DFT results

Compound	Space group	Functional	Volume per atom [Å3/atom]
Hf2TaSn	Cmcm	r2SCAN	20.4